DFT results

- open-framework Si (Si24) (Cmcm), +1.5% biaxial strain in the (100) plane: SevenNet-0 (machine-learned potential) total energy per atom referenced to zero strain 3.825 meV atom⁻¹, avg. in-plane stress (+ = tension) 1.832 GPa